First-principles data

Mn3Ti3Sb2O16 (P1) was studied in r2SCAN+U, where its DOS effective mass md* of the conduction band equals 2.1 m0, its Nc at 300 K equals 7.5e+19 per cm³, its splitting between the lowest CB and the next like-spin CB equals 0.28 eV, its energy distance to the bottom of the conduction band of opposite spin equals 0.76 eV, its effective mass of a hole (m*h) equals 4.3 m0 and its effective hole mass for density of states calculations equals 4.4 m0.
Sr2CdUO6 (P21/c) was studied in r²SCAN, where its DOS effective mass md* of the conduction band equals 38 m0, its Nc at 300 K equals 5.8e+21 per cm³, its energy distance from the lowest conduction band to the next equals 0.00 eV, its effective mass of a hole (m*h) equals 1.7 m0, its effective hole mass for density of states calculations equals 4.8 m0 and its effective valence band density of states (300 K) equals 2.6e+20 per cm³.